Formula  Case  Theory  Remark  Result
decomposition of surface-bound N₂H₄ to surface-bound NH₂NH and H on Mo(110) with 12.5 coadsorbed NH per nm²  in-plane cell area 1.12 nm²  rev-vdW-DF2  the barrier may be too high, as the path starts above the reactants' lowest state  N-H distance in the transition state (breaking bond) 1.41 Å; magnitude of the transition state's imaginary frequency (rigid slab) 1288 cm-1; net Bader charge on the adsorbate in the transition state -0.40 e; zero-point correction to the forward barrier -0.21 eV
splitting of adsorbed Ta(NH₂)I₄ into adsorbed Ta(NH)I₄ and one hydrogen adatom on the nitrogen-terminated (101̄1) plane of epsilon-phase TaN  -  rev-vdW-DF2  the barrier may be far too high, as the path may not begin at the reactant's lowest pose  N-H distance in the transition state (breaking bond) 1.32 Å; magnitude of the transition state's imaginary frequency (rigid slab) 1498 cm-1; net Bader charge on the adsorbate in the transition state -0.71 e; zero-point correction to the forward barrier -0.16 eV
reaction NH* + O* → OH* + N* on N/Ti-terminated TiN(100)  -  rev-vdW-DF2  -  N-H distance in the transition state (breaking bond) 1.31 Å; H-O distance in the transition state (forming bond) 1.23 Å; magnitude of the transition state's imaginary frequency (rigid slab) 1307 cm-1; net Bader charge on the adsorbate in the transition state -1.35 e; zero-point correction to the forward barrier -0.07 eV
dissociation of adsorbed NH₂NH into adsorbed NH₂N and H on Ru(101̄1)  -  rev-vdW-DF2  -  N-H distance in the transition state (breaking bond) 1.34 Å; magnitude of the transition state's imaginary frequency (rigid slab) 1080 cm-1; net Bader charge on the adsorbate in the transition state -0.36 e; zero-point correction to the forward barrier -0.25 eV